Simulation summary

Crystal, System, Functional, Remark, Result
clean (111) surface of copper, "reaction Ru(EtCp)2 → Ru(EtCp)* + EtCp* (Ru(EtCp)2 = bis(ethylcyclopentadienyl)ruthenium) at a full inhibitor layer of butylsilane (bound by SiH3(nBu) → SiC4H11* + ½ H2; 6.1 per nm²), 1.48 nm² surface unit cell, gas-phase pressure of 10 Pa", transition-state theory on optB88-vdW//r²SCAN+rVV10, "not checked against measurements; a surface atom is drawn up, over an unknown barrier; from a constrained structure, not a true saddle; its electronic state is in doubt; the final products' energy is unknown; with estimated vibrations", "lg(r_net / s⁻¹) per site, competing pathways excluded, T = 150 °C -51.7; lg(r_net / s⁻¹) per site, competing pathways excluded, T = 250 °C -41.9; lg(r_net / s⁻¹) per site, competing pathways excluded, T = 350 °C -35.3"
clean (110) surface of molybdenum, "MoO2Cl2 adsorbed on a full inhibitor layer of pinacolborane (bound by HBpin → BC6H12O2* + ½ H2; 2.6 per nm²), less one molecule per cell,, supercell area of 1.54 nm²", optB88-vdW//r²SCAN+rVV10, not checked against measurements, "adsorption energy of the intact molecule, negative when bound -5.29 eV"
"TiN (100), bare", "full inhibitor layer of 2,2,6,6-tetramethyl-3,5-heptanedione (enol) (bound by Hthd → C11H19O2* + ½ H2), surface cell area 1.78 nm², 1.7 molecules nm⁻²", r²SCAN+rVV10, this method missed its lab check on layers' densities and losses, mean energy of reaction per molecule -2.65 eV
bare W(110), "reaction [C5H14NSi]* + Y(MeCp)3 → MeCp* + [C5H14NSi]Y(MeCp)2* (Y(MeCp)3 = tris(methylcyclopentadienyl)yttrium) at a full inhibitor layer of (dimethylamino)trimethylsilane (bound by SiMe3(NMe2) → SiC5H14N* + ½ H2; 2.0 per nm²), 1.48 nm² cell", rev-vdW-DF2//r²SCAN+rVV10, "not checked against measurements; from a constrained structure, not a true saddle", apparent activation energy relative to the separated reactants 1.29 eV; activation barrier from the adsorbed state 1.95 eV
clean (0001) surface of ruthenium, "reaction Ru(EtCp)2 → C14H17Ru* + H* (by C-H scission; Ru(EtCp)2 = bis(ethylcyclopentadienyl)ruthenium) at a full inhibitor layer of butylsilane (bound by SiH3(nBu) → SiC4H10* + H2; 6.3 per nm²), 1.57 nm² surface unit cell, gas-phase pressure of 10 Pa", transition-state theory on r²SCAN+rVV10, "not checked against measurements; a surface atom is drawn up, over an unknown barrier; from a constrained structure, not a true saddle; the reference layer relaxed to a lower form; with estimated vibrations", "Arrhenius activation energy at 250 °C, relative to the adsorbed state 6.44 eV; log10(A / s⁻¹) for the reaction from the adsorbed state at 250 °C 12.8; common logarithm of the forward reaction rate coefficient (per second, from the adsorbed state) at 250 °C -49.2; decadic logarithm of the reaction probability per incident molecule at 250 °C -61.9"
"wz-CoO(0001) with 5.7 bridging OH nm⁻², as a model of the native oxide on cobalt", "reaction [C2H5O]* + Hf(NMe2)4 → NMe2* + [C2H5O]Hf(NMe2)3 (Hf(NMe2)4 = tetrakis(dimethylamido)hafnium) at a full inhibitor layer of ethanol (bound by EtOH + OH* → C2H5O* + H2O; 5.7 per nm²), supercell area of 1.40 nm²", r²SCAN+rVV10, an unconfirmed saddle, QTAIM charge of the reacting Co atom at the transition state 1.23 e; QTAIM charge of the reacting O atom at the transition state -1.17 e; QTAIM charge of the reacting Hf atom at the transition state 2.42 e; QTAIM charge of the reacting N atom at the transition state -1.24 e
fluorine-functionalized amorphous SiO2 at a coverage of 4.1 F/nm², "reaction MoOCl4 → MoOCl4* (with its Mo=O added across a bond of the surface's Si, which opens), supercell area of 1.45 nm²", r²SCAN+rVV10, not checked against measurements; one patch of a glass that a learned potential made; the slab has a lower form, reaction energy from the separated reactants to the adsorbed products -0.03 eV
a-HfO2 (6.7 OH/nm²), "tetrakis(dimethylamido)hafnium adsorbed on a full inhibitor layer of HCOOH (bound by HCOOH + OH* → CHO2* + H2O; 6.7 per nm²), less one molecule per cell,, supercell area of 1.19 nm²", r²SCAN+rVV10, not checked against measurements; one patch of a glass that a learned potential made, "adsorption energy of the intact molecule, negative when bound -1.29 eV"
O-Ru(C5H5)*-bearing amorphous TiO2 (4.1 OH per nm²) from O-H* + Ru(C5H5)2 → O-Ru(C5H5)* + C5H6, "reaction Ru(C5H5)* + H2 → RuH* + CpH, 1.46 nm² surface unit cell, gas-phase pressure of 10 Pa", transition-state theory on r²SCAN+rVV10, not checked against measurements; a higher saddle may lie on the way; a structure isn't fully relaxed; includes a rearrangement of the surface; one patch of a glass that a learned potential made; the adsorbed and transition states count from slightly different forms of the surface; the reference surface relaxed to a lower form; with estimated vibrations, "lg(r_net / s⁻¹) per site, competing pathways excluded, T = 150 °C -28.7; lg(r_net / s⁻¹) per site, competing pathways excluded, T = 250 °C -21.9; lg(r_net / s⁻¹) per site, competing pathways excluded, T = 350 °C -17.4; lg(r_net / s⁻¹) per site, competing pathways excluded, T = 450 °C -14.1"
clean (111) surface of platinum, "H2O adsorbed on a full inhibitor layer of acetic acid (bound by AcOH → C2H3O2* + ½ H2; 7.2 per nm²), supercell area of 1.67 nm²", transition-state theory on optB88-vdW//r²SCAN+rVV10, r2SCAN+rVV10 missed its lab check on layers' densities and losses; includes a rearrangement of the surface, "E_a(molecular desorption, 250 °C) in the Arrhenius rate law 0.46 eV; base-10 logarithm of the rate constant for desorption of the intact molecule in s⁻¹ at 150 °C 10.5; base-10 logarithm of the rate constant for desorption of the intact molecule in s⁻¹ at 250 °C 11.6; base-10 logarithm of the rate constant for desorption of the intact molecule in s⁻¹ at 350 °C 12.3; base-10 logarithm of the rate constant for desorption of the intact molecule in s⁻¹ at 450 °C 12.8"
a-Al2O3 (7.2 OH/nm²), "reaction O-H* + SiHCl3 → O-SiCl3* + H2, supercell area of 1.11 nm²", HSE06-D3(BJ)//r²SCAN+rVV10, r2SCAN+rVV10 missed its lab check on barriers; a higher saddle may lie on the way; includes a surface proton's move; one patch of a glass that a learned potential made; other bonds change too; the slab has a lower form, activation barrier from the adsorbed state 0.77 eV
clean (001) surface of C54-TiSi2, "(benzene)(1,3-cyclohexadiene)ruthenium adsorbed, 1.57 nm² surface unit cell, gas-phase pressure of 10 Pa", transition-state theory on r²SCAN+rVV10, not checked against measurements; the adsorbed molecule has a nearly broken bond; the slab has a lower form, "log10 of the equilibrium fractional coverage by the intact molecule at 250 °C, ignoring reactions 0.0"